Calculated properties

crystal, symmetry, system, functional, result
monoclinic LaBi₃Ti₃O₁₂, Pc, -, r2SCAN+rVV10, atomic volume 12.6 A^3/atom
tetragonal YCu₄Si₂(210) surface, P4₂/mnm, -, r2SCAN, surface energy per unit area 1.53 J m-2
Cu2BeSnS4, I-4, "temperature: 600, bands: hse06, carriers: holes, doping: 19", r2SCAN's bands fitted to HSE06's (with spin-orbit coupling), SOC-included HSE06 gap of the input bands 1.75 eV
orthorhombic In₃PTe₃, Pmn2₁, -, r2SCAN, bulk modulus B0 31 GPa
Ti₂SiC MAX phase, -, -, r2SCAN, atomic volume 12.9 A^3/atom
Zn2Al2S5, C2, "temperature: 300, bands: hse06, carriers: electrons, doping: 19", "AMSET without the carriers' screening of phonons (r2SCAN's bands fitted to HSE06's, without spin-orbit coupling)", "Seebeck coefficient calculated with AMSET at 300 K and an electron concentration of 10¹⁹ cm⁻³ -235 μV/K; maximum n-type power factor at 300 K (AMSET) 7.3 μW/(cm K²); AMSET-calculated best-axis power factor (PF) at 300 K, maximized over electron concentration 8.2 μW/(cm K²); ratio of the maximum n-type power factor along the best axis to the worst-axis power factor at the same carrier concentration (AMSET, 300 K) 1.2; zT_max (n-type, 300 K, assumed κ_lat) 0.17"
Cu4HfTe4, I-42m, temperature: 300, "PET-OMAD, anharmonic (SCPH), on a structure that the potential relaxed and DFT didn't", "lowest static mode wavenumber in the superlattice at 300 K from SCPH using a machine-learned force field 24 cm⁻¹; lowest static phonon frequency among unit-cell-doubling modes at 300 K from SCPH using a machine-learning interatomic potential 33 cm⁻¹; static frequency of the lowest Γ-point optical phonon, if polar, at 300 K from SCPH with a machine-learned potential 54 cm⁻¹; degree of anharmonicity at 300 K with zero-point vibrations included (SCPH, ML potential) 0.27; F_vib(300 K, SCPH, MLIP) -47.6 meV/atom; temperature above which the structure is dynamically stable by SCPH with a machine-learning interatomic potential 0.0 K"
Na5Gd4Si4O16F, I-4, -, HSE06, calculated band-gap energy 6.51 eV